Simulation summary

* ReAgF6 (R-3): OFR2 (remark: doubtful: it includes the strain energy of another functional's geometry) formation energy per atom -1.78 eV atom⁻¹
* rhombohedral Mg₃Zn₄S₅Se₂ (R3m, rhombohedral): DFT (PBEsol) formation energy per atom -0.98 eV atom⁻¹
* Pb3Zn4Te7 (Cm): BEEF-vdW (remark: doubtful: it includes the strain energy of another functional's geometry) formation energy per atom -0.33 eV atom⁻¹
* tetragonal Zr₂VW₃ (P4/mmm, tetragonal): DFT (r2SCAN) formation energy per atom 0.23 eV atom⁻¹
* tetragonal La₂CrCo₃P₄ (P4̄m2, tetragonal): DFT (r2SCAN) (remark: doubtful) formation energy per atom -0.96 eV atom⁻¹
* tetragonal Ti₅Zn₂Al (I4/mmm, tetragonal): PET-MAD-S 1.6 (machine-learned potential) formation energy per atom -0.27 eV atom⁻¹
* RuAl3 (P63/mmc): OFR2 formation energy per atom -0.54 eV atom⁻¹
* orthorhombic Ag₇Ni₂ (Fmmm, orthorhombic): SOGGA11 formation energy per atom 0.11 eV atom⁻¹
* orthorhombic Pb₃S₂Te (Immm, orthorhombic): TPSS (remark: doubtful: it includes the strain energy of another functional's geometry) formation energy per atom -0.48 eV atom⁻¹
* hexagonal TaPt₅ (P6̄2m, hexagonal): RPA@r2SCAN formation energy per atom -0.52 eV atom⁻¹
* monoclinic ordered HfTe₀.₂₅Se₀.₇₅ (Cc, monoclinic), Cc ordered phase, 50% dissimilar pairs: DFT (PBEsol) formation energy per atom -1.09 eV atom⁻¹
* orthorhombic SmAuGe (Cmc2₁, orthorhombic): DFT (r2SCAN) (remark: doubtful: it includes the strain energy of another functional's geometry) formation energy per atom -0.86 eV atom⁻¹
* tetragonal Pt₅SnP (P4/mmm, tetragonal): GAM formation energy per atom -0.50 eV atom⁻¹
* orthorhombic Ru₃Ni₂GeSi₄ (Amm2, orthorhombic): DFT (PBEsol) formation energy per atom -0.48 eV atom⁻¹
* orthorhombic Cu₃In₂Ag (Amm2, orthorhombic): DFT (r2SCAN) formation energy per atom 0.06 eV atom⁻¹
* tetragonal ScHfP₂ (P4/mmm, tetragonal): DFT (r2SCAN) formation energy per atom -1.57 eV atom⁻¹